Tl3TaS3Se (R3m) by HSEsol -> calculated max. energy gap near E$_{F}$ 2.835 eV, calculated electronic gap between occupied and empty levels 2.835 eV
orthorhombic Cd$_{3}$ZnSTe$_{3}$ (Amm2), neutral Te antisite on the S site, 32 atoms/cell by DD-RSH-CAM -> calculated max. energy gap near E$_{F}$ 1.275 eV, calculated electronic gap between occupied and empty levels 1.275 eV
Ga2SiO5 (Cmcm) by GW (G0W0@r2SCAN) -> calculated max. energy gap near E$_{F}$ 5.667 eV, calculated electronic gap between occupied and empty levels 5.667 eV
monoclinic In$_{4}$Ga$_{3}$AlSb$_{8}$ (Cm), neutral In antisite on the Ga site (site 3 of 3), 32 atoms/cell by HSE06 -> calculated max. energy gap near E$_{F}$ 0.400 eV, calculated electronic gap between occupied and empty levels 0.400 eV